Calculated properties

When LiAgS [Cmme] is calculated with r2SCAN meta-GGA, the a-axis hole effective mass is 0.36 m₀, the hole effective mass along c is 0.66 m₀ and the effective mass of holes in the b direction is 0.75 m₀.
We ran r2SCAN+U on V4O7F5 [P1] and found that its effective hole mass mh parallel to [1−10] is 5.8 m₀.
We ran r2SCAN+rVV10 on SrSb2S4 [Cc] and found that its hole effective mass at 17° from the a axis is 0.76 m₀, its effective mass of holes in the b direction is 1.2 m₀ and its mh at 17° to the (001) plane normal is 1.7 m₀.
When LiCo(SeO4)2 [C2/m] is calculated with r2SCAN+U, the effective mass of holes in the b direction is 1.6 m₀, the effective mass of holes at an angle of 19° to [101] is 6.7 m₀ and the effective mass of holes at an angle of 6° to [10−1] is 21 m₀.
We ran r2SCAN+rVV10 on BAsO3 [P21/c] and found that its mh* (2° from c) is 2.1 m₀, its effective mass of holes in the b direction is 4.4 m₀ and its mh* (2° from a*) is 8.6 m₀.
We ran r2SCAN meta-GGA on BaGa4O7 [Pmn21] and found that its hole effective mass along c is 2.2 m₀ and its effective mass of holes in the b direction is 7.1 m₀.
When C24H40O2 [P-1] is calculated with r2SCAN+rVV10, the mh* (18° from a*) is 8.0 m₀, the effective mass of holes at an angle of 21° to [011] is 17 m₀ and the effective mass of holes at an angle of 20° to [110] is 36 m₀.
When PrHf3F15 [R3m] is calculated with r2SCAN meta-GGA, the hole effective mass in the ab plane is 21 m₀ and the hole effective mass along c is 35 m₀.
When K2Tl3GaBr6 [C2/m] is calculated with r2SCAN+rVV10, the hole effective mass along c is 0.43 m₀, the effective mass of holes in the b direction is 0.49 m₀ and the hole effective mass along a* is 27 m₀.
We ran r2SCAN meta-GGA on BaPr2PtO5 [P4/mbm] and found that its hole effective mass in the ab plane is 5.2 m₀ and its hole effective mass along c is 1.3 m₀.
When C6H6N4S2 [P21/c] is calculated with r2SCAN+rVV10, the a-axis hole effective mass is 2.8 m₀, the effective mass of holes in the b direction is 4.7 m₀ and the hole effective mass perpendicular to the ab plane is 4.8 m₀.
When Sc2WO6 [P42/mnm] is calculated with r2SCAN meta-GGA, the hole effective mass in the ab plane is 2.0 m₀ and the hole effective mass along c is 2.4 m₀.
When K2Li2ThS4 [C2/m] is calculated with r2SCAN meta-GGA, the hole effective mass at 6° from the a axis is 1.6 m₀, the effective mass of holes in the b direction is 3.5 m₀ and the mh at 6° to the (001) plane normal is 7.4 m₀.
We ran r2SCAN+rVV10 on Rb3Tl3MgBr8 [R-3m] and found that its hole effective mass in the ab plane is 2.5 m₀ and its hole effective mass along c is 0.82 m₀.
When SrThAs2 [R-3m] is calculated with r2SCAN+rVV10, the hole effective mass in the ab plane is 0.47 m₀ and the hole effective mass along c is 0.81 m₀.
We ran r2SCAN meta-GGA on RbUNbO6 [Imma] and found that its hole effective mass along c is 2.1 m₀, its effective mass of holes in the b direction is 2.5 m₀ and its a-axis hole effective mass is 4.0 m₀.
We ran r2SCAN+rVV10 on Na3Nd2PmTe6 [C2/m] and found that its effective mass of holes in the b direction is 0.50 m₀, its a-axis hole effective mass is 0.51 m₀ and its hole effective mass perpendicular to the ab plane is 1.3 m₀.
When LaSnSbO6 [P312] is calculated with r2SCAN meta-GGA, the hole effective mass in the ab plane is 5.0 m₀ and the hole effective mass along c is 3.3 m₀.
We ran r2SCAN meta-GGA on SrMoON2 [Pmc21] and found that its a-axis hole effective mass is 1.2 m₀, its hole effective mass along c is 1.3 m₀ and its effective mass of holes in the b direction is 1.3 m₀.
When C16H12BrClO2S [P-1] is calculated with r2SCAN+rVV10, the mh* (14° from b*) is 3.8 m₀, the effective mass of holes at an angle of 12° to [101] is 6.3 m₀ and the mh* (28° from a*) is 16 m₀.
When Ba8As5F [I-4] is calculated with r2SCAN+rVV10, the hole effective mass in the ab plane is 0.74 m₀ and the hole effective mass along c is 1.2 m₀.
When C4H3N2O3PZn [P21/c] is calculated with r2SCAN+rVV10, the mh* (9° from a*) is 1.5 m₀, the mh* (9° from c) is 5.0 m₀ and the effective mass of holes in the b direction is 26 m₀.
When Ca5Co2N6 [C2/c] is calculated with r2SCAN meta-GGA, the hole effective mass at 4° from the a axis is 1.6 m₀, the mh at 4° to the (001) plane normal is 3.8 m₀ and the effective mass of holes in the b direction is 7.8 m₀.
We ran r2SCAN+rVV10 on HgCd3Cl8 [R-3m] and found that its hole effective mass in the ab plane is 2.3 m₀ and its hole effective mass along c is 1.9 m₀.